{"compound": "gaseous OsCl3", "system": "name: osmium trichloride", "method": "ωB97X-D3(BJ)", "shortest Os-Cl distance (center to ligand) [Å]": 2.166, "longest Os-Cl distance (center to ligand) [Å]": 2.216, "smallest Cl-Os-Cl angle [degrees]": 105, "largest Cl-Os-Cl angle [degrees]": 149}